Calculated properties

AgMnIrO6 (space group P-31c) was studied in r2SCAN, where its avg. Bader vol. (Ag) equals 14.9 Å3, its avg. Bader vol. (Mn) equals 6.6 Å3, its avg. Bader vol. (Ir) equals 10.6 Å3 and its avg. Bader vol. (O) equals 11.7 Å3.